| Compound | Space group | System | Method | Remark | Result |
|---|---|---|---|---|---|
| Co3B(010) | Pnma | 9.8 Å film | r2SCAN | - | density of states within about 0.2 eV of the Fermi level 0.709 states/eV per atom; spin polarisation near the Fermi level -63.08 %; largest spin moment on one atom 1.647 μB |
| ordered Ba0.5Sr0.5Ga1.5Al0.5(11-20) | P3m1 | 6.6 Å film | LDA | - | density of states within about 0.2 eV of the Fermi level 0.688 states/eV per atom |
| CdTi(100) | P4/nmm | 10.0 Å film | PBE | - | density of states within about 0.2 eV of the Fermi level 1.020 states/eV per atom |
| Mo2W(001) | I4/mmm | 9.4 Å film | PBEsol | - | density of states within about 0.2 eV of the Fermi level 0.969 states/eV per atom |
| IrAl | R-3m | - | LDA | - | density of states within about 0.2 eV of the Fermi level 0.513 states/eV per atom; mean Fermi velocity 7.022 10⁵ m/s |
| Al4Ni3 | C2/m | - | vdW-DF-cx | - | density of states within about 0.2 eV of the Fermi level 0.489 states/eV per atom |
| AuInO2 | R-3m | (10-10) surface, 5.7 Å film | PBEsol | - | density of states within about 0.2 eV of the Fermi level 0.675 states/eV per atom |
| SnSb | - | film with its surfaces parallel to the (100) planes, about 15 Å thick, with Pb for the outermost Sn | WC | - | density of states within about 0.2 eV of the Fermi level 0.440 states/eV per atom |
| NbPSe | Immm | - | r2SCAN | - | density of states within about 0.2 eV of the Fermi level 0.421 states/eV per atom |
| zinc-blende TaC(110) | - | 17.0 Å film | r2SCAN | - | density of states within about 0.2 eV of the Fermi level 0.318 states/eV per atom |
| ordered Ta0.5Nb0.5B(010) | Amm2 | 4.9 Å film | PBEsol | - | density of states within about 0.2 eV of the Fermi level 0.731 states/eV per atom |
| PtZrGe2(010) | Pmn21 | 12.5 Å film | PBE | - | density of states within about 0.2 eV of the Fermi level 0.524 states/eV per atom |
| VMnO4 | Cmmm | - | PBE | - | density of states within about 0.2 eV of the Fermi level 0.425 states/eV per atom; largest spin moment on one atom 2.555 μB |
| CsCl-type MgRh | Pm-3m | (110) surface, 13.1 Å film | PBE | - | density of states within about 0.2 eV of the Fermi level 0.776 states/eV per atom |
| TiIn | P4/mmm | - | PBE+rVV10L | - | density of states within about 0.2 eV of the Fermi level 0.793 states/eV per atom; mean Fermi velocity 3.692 10⁵ m/s |
| gamma-CuTi(100) | - | 6.2 Å film | RPBE | - | density of states within about 0.2 eV of the Fermi level 1.150 states/eV per atom |
| Ru3Sb | Pm-3m | (111) surface, 9.0 Å film | RPBE | - | density of states within about 0.2 eV of the Fermi level 1.629 states/eV per atom |
| MoNb | - | film with its surfaces parallel to the (100) planes, about 8 Å thick, with Re for the outermost Mo | WC | doubtful | density of states within about 0.2 eV of the Fermi level 0.953 states/eV per atom |
| Ga3AsSb2 | P3m1 | - | PBE | doubtful | density of states within about 0.2 eV of the Fermi level 0.024 states/eV per atom |
| orthorhombic SnPd | - | - | rev-vdW-DF2 | - | density of states within about 0.2 eV of the Fermi level 0.240 states/eV per atom |
| Pd | Fm-3m | (001) surface, 9.8 Å film | PBEsol | - | density of states within about 0.2 eV of the Fermi level 2.069 states/eV per atom |
| Al2Mg | Cmcm | - | LDA | - | density of states within about 0.2 eV of the Fermi level 0.413 states/eV per atom |
| AlNi2Sb(110) | Pmm2 | 4.8 Å film | PBE | - | density of states within about 0.2 eV of the Fermi level 0.694 states/eV per atom |
| ordered PtGe0.5Si0.5 | Pmc21 | - | PBE | - | density of states within about 0.2 eV of the Fermi level 0.247 states/eV per atom |